{"formula": "Sr2NiPdAl4", "sg": "Amm2", "xc": "r2SCAN meta-GGA", "field gradient Vzz (Ni) [×10²¹ V/m²]": -2.63, "field gradient's asymmetry (Ni)": 0.84, "quadrupole coupling size (Ni) [MHz]": 10.3, "highest NQR line (Ni) [MHz]": 5.73, "field gradient Vzz (Pd) [×10²¹ V/m²]": 8.50, "field gradient's asymmetry (Pd)": 0.15}
{"formula": "Na2Cu2Zr3S8", "sg": "C2/m", "xc": "r2SCAN meta-GGA", "field gradient Vzz (Na) [×10²¹ V/m²]": -0.053, "field gradient's asymmetry (Na)": 0.99, "quadrupole coupling size (Na) [MHz]": 0.133, "highest NQR line (Na) [MHz]": 0.077, "field gradient Vzz (Cu) [×10²¹ V/m²]": -0.71, "field gradient's asymmetry (Cu)": 0.76}
{"formula": "Rh3Pd", "sg": "P4/mmm", "xc": "r2SCAN meta-GGA", "field gradient Vzz (Pd) [×10²¹ V/m²]": 1.75, "field gradient's asymmetry (Pd)": 0.00, "quadrupole coupling size (Pd) [MHz]": 28.0, "highest NQR line (Pd) [MHz]": 8.40}
{"formula": "HoNi2P2", "sg": "I4/mmm", "xc": "r2SCAN meta-GGA", "field gradient Vzz (Ni) [×10²¹ V/m²]": 1.21, "field gradient's asymmetry (Ni)": 0.00, "quadrupole coupling size (Ni) [MHz]": 4.72, "highest NQR line (Ni) [MHz]": 2.36, "field gradient Vzz (P) [×10²¹ V/m²]": 6.19, "field gradient's asymmetry (P)": 0.00}
{"formula": "BaMo(BO3)2", "sg": "P-1", "xc": "r2SCAN+U", "field gradient Vzz (Ba) [×10²¹ V/m²]": 2.99, "field gradient's asymmetry (Ba)": 0.85, "quadrupole coupling size (Ba) [MHz]": 17.1, "highest NQR line (Ba) [MHz]": 9.52, "field gradient Vzz (Mo) [×10²¹ V/m²]": -12.1, "field gradient's asymmetry (Mo)": 0.44}
{"formula": "C16H12N2O6Zn", "sg": "P-1", "xc": "r2SCAN+rVV10", "field gradient Vzz (Zn) [×10²¹ V/m²]": 4.88, "field gradient's asymmetry (Zn)": 0.50, "quadrupole coupling size (Zn) [MHz]": 14.4, "highest NQR line (Zn) [MHz]": 4.13}
{"formula": "LaNiCuAs2", "sg": "I-4m2", "xc": "r2SCAN meta-GGA", "field gradient Vzz (As) [×10²¹ V/m²]": 9.59, "field gradient's asymmetry (As)": 0.10, "quadrupole coupling size (As) [MHz]": 72.1, "highest NQR line (As) [MHz]": 36.1}
{"formula": "RuRh3Zn2", "sg": "P4/mmm", "xc": "r2SCAN meta-GGA", "field gradient Vzz (Ru) [×10²¹ V/m²]": -3.91, "field gradient's asymmetry (Ru)": 0.00, "quadrupole coupling size (Ru) [MHz]": 43.5, "highest NQR line (Ru) [MHz]": 13.0, "field gradient Vzz (Zn) [×10²¹ V/m²]": -1.02, "field gradient's asymmetry (Zn)": 0.00}
{"formula": "AgV2(PO4)3", "sg": "R-3c", "xc": "r2SCAN+U", "field gradient Vzz (Ag) [×10²¹ V/m²]": -5.66, "field gradient's asymmetry (Ag)": 0.00, "field gradient Vzz (V) [×10²¹ V/m²]": -10.9, "field gradient's asymmetry (V)": 0.00, "quadrupole coupling size (V) [MHz]": 13.7, "highest NQR line (V) [MHz]": 2.93}
{"formula": "Ca3Ir4Si4", "sg": "I-43m", "xc": "r2SCAN meta-GGA", "field gradient Vzz (Ca) [×10²¹ V/m²]": -6.92, "field gradient's asymmetry (Ca)": 0.00, "quadrupole coupling size (Ca) [MHz]": 6.82, "highest NQR line (Ca) [MHz]": 1.46, "field gradient Vzz (Si) [×10²¹ V/m²]": -5.50, "field gradient's asymmetry (Si)": 0.00}
{"formula": "Cs3TlMn2Cl9", "sg": "P-3m1", "xc": "r2SCAN+U+rVV10", "field gradient Vzz (Tl) [×10²¹ V/m²]": -2.09, "field gradient's asymmetry (Tl)": 0.00, "field gradient Vzz (Mn) [×10²¹ V/m²]": 0.14, "field gradient's asymmetry (Mn)": 0.00, "quadrupole coupling size (Mn) [MHz]": 1.13, "highest NQR line (Mn) [MHz]": 0.340}
{"formula": "NiB12H12", "sg": "C2/c", "xc": "r2SCAN+rVV10", "field gradient Vzz (Ni) [×10²¹ V/m²]": -4.15, "field gradient's asymmetry (Ni)": 0.02, "quadrupole coupling size (Ni) [MHz]": 16.3, "highest NQR line (Ni) [MHz]": 8.14}
{"formula": "Sc3CuGa3", "sg": "C2/m", "xc": "r2SCAN meta-GGA", "field gradient Vzz (Cu) [×10²¹ V/m²]": 2.96, "field gradient's asymmetry (Cu)": 0.11, "quadrupole coupling size (Cu) [MHz]": 15.7, "highest NQR line (Cu) [MHz]": 7.88}
{"formula": "Ti5Sn3Si", "sg": "P63/mcm", "xc": "r2SCAN meta-GGA", "field gradient Vzz (Sn) [×10²¹ V/m²]": -12.6, "field gradient's asymmetry (Sn)": 0.53, "field gradient Vzz (Si) [×10²¹ V/m²]": 3.53, "field gradient's asymmetry (Si)": 0.00}
{"formula": "Tl2InCl5", "sg": "C2/c", "xc": "r2SCAN+rVV10", "field gradient Vzz (Tl) [×10²¹ V/m²]": -4.43, "field gradient's asymmetry (Tl)": 0.71, "field gradient Vzz (In) [×10²¹ V/m²]": 11.5, "field gradient's asymmetry (In)": 0.29, "quadrupole coupling size (In) [MHz]": 215, "highest NQR line (In) [MHz]": 35.5}
{"formula": "TlBiGeS3", "sg": "P21/m", "xc": "r2SCAN+rVV10", "field gradient Vzz (Tl) [×10²¹ V/m²]": -12.2, "field gradient's asymmetry (Tl)": 0.84, "field gradient Vzz (Bi) [×10²¹ V/m²]": -5.42, "field gradient's asymmetry (Bi)": 0.99, "quadrupole coupling size (Bi) [MHz]": 55.3, "highest NQR line (Bi) [MHz]": 8.44}